Bi3SbTe6 (P2_1/m), neutral Bi monovacancy (V_Bi), Bi-rich | r2SCAN+rVV10 | E_f 1.82 eV
Ti2FeCo5 intermetallic (P4/mmm) | r2SCAN meta-GGA | charge-current spin polarization Pj (majority spin positive) 57 % | minimum plasma frequency over all directions 2.66 eV | largest principal value of the plasma frequency tensor 4.36 eV | ρλ 12.7 10⁻¹⁶ Ω m² | ρλ along the best axis 10.2 10⁻¹⁶ Ω m² | ρ × λ (worst-case axis) 24.1 10⁻¹⁶ Ω m²
CsNaSi6As6 (P21/m) | r2SCAN meta-GGA | mean atomic volume 27.7 Å3/atom
LiNb3O8 (lithium niobium oxide) (P-42_1m) | r2SCAN meta-GGA | density ρ 4.98 g/cc | decomposition energy ΔEd (compound minus competing phases) 25 meV atom⁻¹ | atomisation energy per atom 6.45 eV per atom
SrBaSiO4 (P2_12_12_1) | DFT (PBEsol) | mean atomic volume 14.5 Å3/atom
MgZnTe2 (magnesium zinc telluride) (I-42d) | HSE06 with spin-orbit coupling where it matters, averaged at 300 K, over all directions | direction-averaged hole mass from HSE06 0.64 m_0
Ir8Ta5Ti3Li3Si8 (R3m), (11-20) surface plane | r2SCAN meta-GGA | workfunction 3.68 eV
Pt2Ge (platinum germanide) (I4/mmm), (116) surface plane | r2SCAN meta-GGA | surface formation energy 1.15 J/m2
Ni2As (P4/nmm) | r2SCAN meta-GGA | density ρ 8.61 g/cc | decomposition energy ΔEd (compound minus competing phases) 43 meV atom⁻¹ | atomisation energy per atom 4.27 eV per atom | density of states at the Fermi level 0.90 per eV per atom
AgPd3O6 (silver palladium oxide) (Cmmm) | r2SCAN meta-GGA | density ρ 7.60 g/cc | atomisation energy per atom 3.71 eV per atom | density of states at the Fermi level 0.203 per eV per atom
TiV3Pt8 (Amm2), (011) surface | r2SCAN meta-GGA | surface formation energy 2.07 J/m2
TbCu4Cd (F-43m), (110) surface | r2SCAN meta-GGA | workfunction 4.18 eV
β-CsBiS2 (P21/c) | HSE06 hybrid DFT | calculated smallest direct band-gap energy Eg,dir 2.50 eV | calculated band gap including spin-orbit coupling 2.10 eV; vs experiment: band gap = 1.43 eV (β, CsSbS2 type)
HfBi2 (Pnnm), (130) surface | r2SCAN+rVV10 | workfunction 4.40 eV
enargite-type Cu3PS4 | r2SCAN meta-GGA | bulk elastic modulus 88 GPa
MnFeCo2 intermetallic (P4/mmm), (102) surface plane | r2SCAN meta-GGA | workfunction 4.55 eV